compound, system, theory, remark, result
gaseous MoBr3⁺, "triplet, cation of: molybdenum tribromide", r2SCAN-D4//ωB97X-D3(BJ), "the singlet is spin-contaminated, so the true gap may differ much", triplet-to-singlet electronic energy change 0.22 eV
gaseous Ti(O)H, name: hydridooxotitanium, PBE0-D3(BJ)//ωB97X-D3(BJ), not checked against measurements, vertical IP 8.19 eV; first adiabatic ionization energy 7.73 eV; electron affinity (vertical) 1.12 eV; adiabatic electron affinity (AEA) 1.19 eV; anion vertical electron detachment energy (VEDE) 1.23 eV
gas-phase dissociation HNEtMe → CH2NHMe + CH3, parent molecule: ethylmethylamine, PBE0-D3(BJ)//ωB97X-D3(BJ), not checked against measurements, bond dissociation energy at 0 K 3.34 eV
clean (100)-oriented TiN surface, "reaction [CH3O]* + Mo(PhEt)2 → [CH3O]Mo(PhEt)* + PhEt (Mo(PhEt)2 = bis(ethylbenzene)molybdenum) at a full inhibitor layer of trimethoxy(propyl)silane (bound by Si(nPr)(OMe)3 → SiC5H13O2* + CH3O*; 1.7 per nm²), less one molecule per cell,, 10 Pa gas pressure, 1.78 nm² cell", transition-state theory on optB88-vdW//r2SCAN+rVV10, "not checked against measurements; from a constrained structure, not a true saddle; its electronic state is in doubt; with estimated vibrations", "log₁₀ of the net reaction rate per surface site (s⁻¹) at 150 °C, side reactions ignored -17.5; log₁₀ of the net reaction rate per surface site (s⁻¹) at 250 °C, side reactions ignored -14.5; log₁₀ of the net reaction rate per surface site (s⁻¹) at 350 °C, side reactions ignored -12.5"
gaseous C6H5I⁻, "doublet, anion of: iodobenzene", ωB97X-D3(BJ), -, Hirshfeld spin population per CH group (minimum value) -0.02; highest Hirshfeld spin density on any one CH group 0.04
amorphous SiO2 with 4.1 OH/nm², "band of the rock of CH3 bonded to N (mixed with the antisymmetric deformation of CH3 bonded to N; the highest in wavenumber of 3 such; 2 modes per cell) at the reacting site before the step O-H* + O-Hf(C5H5)(NMe2)2* → (O)2Hf(C5H5)(NMe2)* + HNMe2 (earlier: HfCp(NMe2)3 binds at O-H and loses NMe2 as HNMe2), cell area 1.5 nm²", GGA-PBEsol, "not checked against measurements; one small patch, and a learned potential made the glass; rough, from few k-points", "absolute IR intensity A per cell (E ∥ surface, both directions summed) 55 km/mol"
Si(111) covered with hydrogen except at the reacting site, "band of the Si-Ge stretch of GeH3 bonded to Si (mixed with the motion of the slab's own bonds; one mode per cell) at the reacting site after the step GeH4(g) → GeH3* + H* (at two neighbouring top atoms (bare Si and bare Si)), cell area 1.2 nm²", rev-vdW-DF2, the product may have lower forms, bond length averaged over the stretching bonds 2.394 Å
clean (0001) surface of cobalt, "reaction [C2H3O2]* + Ru(EtCp)2 → EtCp* + [C2H3O2]Ru(EtCp)* (Ru(EtCp)2 = bis(ethylcyclopentadienyl)ruthenium) at a full inhibitor layer of acetic acid (bound by AcOH → C2H3O2* + ½ H2; 6.8 per nm²), 1.47 nm² supercell", r2SCAN+rVV10, "not checked against measurements; a surface atom is drawn up, over an unknown barrier; from a constrained structure, not a true saddle", ETS relative to the separated reactants 5.79 eV; reaction barrier from the adsorbed state 6.29 eV
amorphous InGaZnO4, "O atom (of a hydroxyl; neighbours Zn at 1.93 Å (which has 4 O), In at 2.25 Å (5 O), In at 2.33 Å (4 O); H at 0.973 Å; 0.97 Å from the defect) at interstitial H (charge -1; as a hydroxyl; nearest metals Zn at 2.4 Å, Ga at 2.6 Å, In at 2.6 Å, In at 2.9 Å and Zn at 3.2 Å)", LAK ΔSCF on r2SCAN geometries, "a learned potential made the glass; it may ionize in a larger cell; metals trap two of the electrons, and in HSE06 such forms are almost never as stable as charge +1; includes a lasting rearrangement of the glass; without the cell's charged background, about 0.2 eV higher per unit of positive charge", XPS chemical shift ΔEb of the O 1s level relative to its mean in the defect-free film 1.24 eV
splitting of Ni(PF3)4⁺ in vacuum into neutral Ni(PF3)3 and the PF3 cation, -, ωB97M-V//ωB97X-D3(BJ), not checked against measurements; the double hybrid and the other functionals disagree, 0 K dissociation energy 4.55 eV
a-Si3N4 with 4.3 NH2/nm² and 4.3 NH/nm², "reaction N-H* + Ru(tmm)(CO)3 → N-Ru(CO)3(tmm·H)* (Ru(tmm)(CO)3 = tricarbonyl(trimethylenemethane)ruthenium) at a full inhibitor layer of butanal (bound by butanal → C4H8O*; 0.9 per nm²), 10 Pa gas pressure, 1.16 nm² cell", transition-state theory on HSE06-D3(BJ)//r2SCAN+rVV10, "not checked against measurements; from a constrained structure, not a true saddle; its edge-sharing tetrahedra may be unusually reactive; one patch of a glass that a learned potential made; the product can fall back, so it assumes a further step that takes 1 s; the slab has a lower form; the true top may be higher; with estimated vibrations", "log₁₀ of the net reaction rate per surface site (s⁻¹) at 150 °C, side reactions ignored -9.2; log₁₀ of the net reaction rate per surface site (s⁻¹) at 250 °C, side reactions ignored -10.0; log₁₀ of the net reaction rate per surface site (s⁻¹) at 350 °C, side reactions ignored -10.6"
interstitial O2 in an amorphous In–Ga–Zn oxide with atomic ratio In:Ga:Zn = 1:1:2, "site next to a void, relaxing at q = 0 to triplet O2 with no O–metal bonds, Fermi level at the CBM, referenced to gas-phase O2", r²SCAN, "a learned potential made the glass; not checked against measurements, and a related check on crystals missed; without dispersion; one site in one model; includes a lasting rearrangement of the glass", formation energy in charge state -1 -0.27 eV; formation energy in charge state -2 -1.08 eV
"S-adsorbed NiAl(110) (θ = 4.3 S/nm², initially adsorbate-free surface)", "reaction 1/2 S2(g) → S(surface), 0.92 nm² surface cell", RPBE//r2SCAN+rVV10, r2SCAN+rVV10 missed its lab check, average reaction energy from zero to this coverage -1.95 eV; average reaction energy from 1.1 per nm² to this coverage -1.93 eV
non-crystalline In–Ga–Zn oxide with [In]:[Ga]:[Zn] = 5:1:3, "O atom (neighbours Zn at 1.96 Å (which has 4 O), In at 2.04 Å (5 O), In at 2.15 Å (5 O), In at 2.41 Å (6 O)), defect-free, melt-quenched sample 4", HSE06 ΔSCF on r2SCAN geometries, not checked against measurements; a learned potential made the glass, XPS chemical shift ΔEb of the O 1s level relative to its mean in the defect-free film 0.06 eV
gas-phase dissociative electron attachment e⁻ + As(OMe) → As + OCH3⁻, -, r2SCAN-D4//ωB97X-D3(BJ), not checked against measurements, thermodynamic energy threshold E_thr at 0 K 1.26 eV
interstitial O at the 180° domain wall on (010) in polar orthorhombic (Pca21) HfO2, "opposite tetragonal-mode signs in the two domains, no polar-layer offset (locally Pbca), q = -2, defect at nonpolar parent coordinates (0, 0, 0.5), 53 Å² of DW per defect", LDA on r2SCAN+rVV10 geometries, "not checked against measurements; the defect partly reverses its neighbours; the defect changes its form as the wall passes; a layer can be half reversed, so the wall's places are only nominal; the extra O can hold its layer partly reversed; uncorrected for its images' field, which can attract the wall", defect–domain-wall binding energy (positive = attractive) 0.017 eV